rev-vdW-DF2 run on atomic Ni adsorbed on Al/Ni-terminated NiAl(110) precovered with 12.8 Al per nm², 0.94 nm² cell finished: closest Ni(ads)–Al(surf) contact = 2.50 angstrom